## InGaZnO4 in the amorphous state, O atom (neighbours Zn at 1.86 Å (which has 3 O), In at 2.04 Å (5 O), In at 2.10 Å (5 O); 3.3 Å from the defect) at an O vacancy (charge +2; the missing O was bonded to 2 In and 1 Ga; nearest metals In at 2.3 Å, Ga at 2.9 Å, In at 3.0 Å, Ga at 3.7 Å and Ga at 3.8 Å)
r²SCAN with half a core hole results
remark: such values missed their lab check; a learned potential made the glass
shift of the onset of the O K-edge absorption (relative to the same atom without the defect): 0.11 eV
shift of the centroid of the O K-edge absorption (relative to the same atom without the defect): -0.06 eV